Crystal; Space group; System; Method; Remark; Result
non-crystalline In-Ga oxide of metal composition In:Ga = 3:1; -; O atom (neighbours Ga at 1.88 Å (which has 4 O), In at 2.17 Å (5 O), In at 2.19 Å (6 O), In at 2.29 Å (6 O)), defect-free, quenched sample 5, 1 eV broadening, energy scale calibrated to ZnO's measured peak; LAK with a full core hole on r²SCAN geometries; "such values missed their lab check; a learned potential made the glass"; "leading-edge position of the O K-edge XAS at σ_abs = 0.25 Mb 532.43 eV; centroid energy of the O K-edge absorption spectrum between 528 and 548 eV 538.40 eV; O K-edge XAS peak position (1st of 3 peaks) 534.4 eV; E_peak (O K-edge XAS, 2nd of 3 peaks) 537.6 eV; O K-edge absorption peak energy (3rd of 3 peaks) 540.7 eV"
baddeleyite-type HfO2; -; Lu–Lu complex (Lu_{Hf}–Lu_{Hf}), net spin 1 μB at charge +1 and 0 μB at charge 0; HISS; such values missed their lab check; "effective phonon energy ħΩ in charge state +1, along the +1/0 configuration coordinate 26 meV; Franck–Condon shift dFC in charge state 0, from the geometry of charge state +1 1.47 eV; Huang–Rhys factor in charge state 0, starting from the geometry of charge state +1 46; effective phonon energy ħΩ in charge state 0, along the +1/0 configuration coordinate 28 meV; FWHM at 0 K of the luminescence from electron capture by a centre of charge +1 0.55 eV"
amorphous In-Ga-Zn oxide (In:Ga:Zn = 4:1:1); -; "In atom (with a share of the trapped electrons; neighbours O at 2.07, 2.10 and 2.19 Å; nearest metal In at 2.66 Å; 1.47 Å from the defect) at an O vacancy (charge 0; the missing O was bonded to 3 In; nearest metals In at 1.5 Å, In at 2.3 Å, In at 2.8 Å, In at 3.8 Å and In at 3.9 Å)"; LAK ΔSCF on r²SCAN geometries; "not checked against measurements; a learned potential made the glass; includes a lasting rearrangement of the glass"; core-electron binding energy shift ΔCEBE of In 3d from the In mean in the defect-free film -0.11 eV
amorphous HfO2 sandwiched between TaN(001) electrodes with 4.8 additional O atoms/nm²; -; "N atom (bonded to 4 Ta at 2.02 to 2.15 Å; 2.7 Å from the defect's centre; 0.4 Å into the electrode from the electrode's outer plane) at interstitial N (1.6 Å into the amorphous HfO2 from the electrode's outer plane) in a stack"; r²SCAN ΔSCF; "atoms' shifts narrowly missed their lab check; one small model of the interface; the stack has a lower, rebuilt form; includes a wider rearrangement of the stack"; XPS binding-energy shift of N 1s from the same atom's defect-free value -1.05 eV
reaction Ni(CH2CHCH2)(Cp)* + H* → Ni(Cp)* + CH3CHCH2* on Si-terminated NiSi2(111) precovered with 5.2 H per nm²; -; 1.15 nm² cell; harmonic transition-state theory on rev-vdW-DF2; "this method missed its lab check on clean surfaces' barriers; the barrier may be too high, as the path starts above the reactants' lowest state; a lower path, on which other bonds change too, may exist; the path may rise further; only an estimate, as no saddle converged; may be too fast, as any rise to the separated fragments isn't counted"; "log10 of the forward rate constant in site⁻¹ s⁻¹ at 200 °C and unit coverages -5.5; log10 of the forward rate constant in site⁻¹ s⁻¹ at 300 °C and unit coverages -2.2; log10 of the forward rate constant in site⁻¹ s⁻¹ at 400 °C and unit coverages 0.1"
otherwise H-covered Si(110); -; band of the bend of SiH bonded to three Si (8 modes per cell) at the reacting site after the step BCl3(g) → BCl2* + Cl* (at two bonded surface atoms (bare Si and bare Si)), 1.3 nm² cell; DFT (PBEsol); "not checked against measurements; the product may have lower forms; rough, from few k-points"; absolute IR intensity A per cell (E ∥ surface, both directions summed) 2000 km/mol
bixbyite In2O3; Ia-3; Zn on In's site next to Zr on In's site, charge +1, spin 1/2, on the In site with 6 O at a mean 2.19 Å and the In site with 6 O at a mean 2.19 Å, about C1 symmetry, nucleus: In with 6 O at 2.12 to 2.26 Å, 2.26 Å from the atom with the most spin; PBEsol on HSE06 geometries; -; "¹¹⁵In nuclear quadrupole coupling constant 141 MHz; spin density integrated over the atom's Voronoi cell -0.005 electrons"
oxygen vacancy (V_O) close to the interface between amorphous Y2O3 and amorphous SiO2; -; 1.3 Å into the amorphous Y2O3 from interface 1, total charge 0, reaction: among the atoms of the O vacancy + H2, a step that breaks Y-O, Y-H, Y-O and Y-H and forms Y-H, Y-O, Y-H and Y-H; r²SCAN + harmonic transition-state theory; "one path at one site in one model; a more direct path may be much lower; an end point may not be fully relaxed; more than one step, with one saddle converged; the path dips below its end; only H's modes are counted, with one too many at the saddle; no tunnelling; not checked against measurements"; "kr,H/kr,D at 125 °C 1.3; kr,H/kr,D at 400 °C 1.1"
Ru(0001), with a full layer of H in fcc hollows; -; C atom (bonded to 3 H and Al) of intact adsorbed AlMeCl2, coverage 0.99 per nm²; RPBE ΔSCF on r²SCAN+rVV10 geometries; its lab check passed, but had no case like this; BE(C 1s) relative to the Fermi edge with single-line experimental calibration 282.67 eV
amorphous In-Ga-Zn-O (In:Ga:Zn = 1:2:1); -; Ga atom (bonded to 5 O at 1.81 to 2.07 Å), defect-free, quenched sample 7; r²SCAN with semicore states; "such values missed their lab check; a learned potential made the glass"; nuclear quadrupole coupling constant C_Q of ⁷¹Ga 20.1 MHz
TiN(100) with 2 O substituted for each N at 5.6 per nm², from the bare surface; -; recoil ejection of Ti from the surface, kick along the outward normal to the Ti atom, which has 1 Ti-N and 4 Ti-O bonds to the surface and is outermost, 0.71 nm² cell at 0 K; r2SCAN meta-GGA; "not checked against measurements; the free atom's calculated spin isn't the real one's"; unrelaxed removal energy of neutral Ti (all atoms fixed) 15.33 eV
ordered Hf0.5Zr0.5O2; Cmmm; Zr-site Be (Be_{Zr}); DD-RSH-CAM; -; "shortest Be–O bond length, q = +3 1.55 Å; beryllium displacement from the lattice site in the +3 charge state 1.35 Å; shortest Be–O bond length, q = +2 1.60 Å; beryllium displacement from the lattice site in the +2 charge state 0.93 Å; shortest Be–O bond length, q = -2 1.58 Å; beryllium displacement from the lattice site in the -2 charge state 1.09 Å"